Task: estimate the r2SCAN result for the Li_Mg defect in MgHfB4 (Pmmm) (sublattice concentration 1/4).
Answer: density of states N(E) averaged over approximately EF ± 0.4 eV 0.214 states/eV per atom

Task: estimate the RPBE result for HfMoC (P3m1).
Answer: density of states N(E) averaged over approximately EF ± 0.4 eV 0.603 states/eV per atom

Task: estimate the LDA (VWN) result for N substituting for S (site 3 of 3) in TaWS3Te (P3m1) (16.7% N).
Answer: density of states N(E) averaged over approximately EF ± 0.4 eV 0.324 states/eV per atom

Task: estimate the PBE result for α-calcium metal.
Answer: density of states N(E) averaged over approximately EF ± 0.4 eV 1.091 states/eV per atom, polarization-averaged intraband plasma energy 4.582 eV and directionally averaged resistivity–mean free path product 11.39 10⁻¹⁶ Ω m²

Q: What does PBE+D3(BJ) give for ordered HfS0.5SeTe0.5 (P3m1) (with +1.2% equibiaxial strain parallel to (0001) in the ordered crystal's frame)?
A: The density of states N(E) averaged over approximately EF ± 0.4 eV is 0.169 states/eV per atom.

Task: estimate the PBE result for Hf substituting for Ta (next to 2 As and 4 P) in Ta2AsP (Imm2) (1 in 18).
Answer: density of states N(E) averaged over approximately EF ± 0.4 eV 0.225 states/eV per atom

Q: What does optB88-vdW give for the neutral Hf_i defect in epsilon-hafnium(II) hydride (24-site supercell)?
A: The density of states N(E) averaged over approximately EF ± 0.4 eV is 0.254 states/eV per atom.

Task: estimate the LDA result for Ga5N2P2As (R3m).
Answer: density of states N(E) averaged over approximately EF ± 0.4 eV 0.067 states/eV per atom

Task: estimate the PBE result for the Sb_Si defect in FeB-type titanium monosilicide (x_Sb = 6.25%).
Answer: density of states N(E) averaged over approximately EF ± 0.4 eV 0.419 states/eV per atom

Task: estimate the PBE result for Mo2Pt3Au3 (P4mm).
Answer: density of states N(E) averaged over approximately EF ± 0.4 eV 1.560 states/eV per atom, G_Hill 25.09 GPa, Young's modulus (Voigt–Reuss–Hill average) 72.27 GPa, elastic stiffness c11 244.6 GPa, elastic stiffness c12 198.4 GPa and elastic stiffness c13 177.1 GPa

Task: estimate the LDA result for ZnIn3Al6 (P1) (remark: doubtful).
Answer: density of states N(E) averaged over approximately EF ± 0.4 eV 0.402 states/eV per atom

Q: What does r2SCAN give for Ti5Se4 (I4/m)?
A: The density of states N(E) averaged over approximately EF ± 0.4 eV is 0.706 states/eV per atom.

Task: estimate the PBE result for ZrScN2 (P4/mmm).
Answer: density of states N(E) averaged over approximately EF ± 0.4 eV 0.223 states/eV per atom and mixing energy relative to ScN and ZrN in the Fm-3m structure -46.43 meV/atom

Q: What does r2SCAN give for the neutral Mg_i defect in CaMg14Nb (P-6m2) (48-site supercell)?
A: The density of states N(E) averaged over approximately EF ± 0.4 eV is 0.523 states/eV per atom.

Task: estimate the PBEsol result for the Cd_Ga defect in MgSc2Ga2 (P4/mbm) (x_Cd = 12.5%).
Answer: density of states N(E) averaged over approximately EF ± 0.4 eV 0.728 states/eV per atom

Task: estimate the LDA result for Ag5CuSn2 (Pm).
Answer: density of states N(E) averaged over approximately EF ± 0.4 eV 0.261 states/eV per atom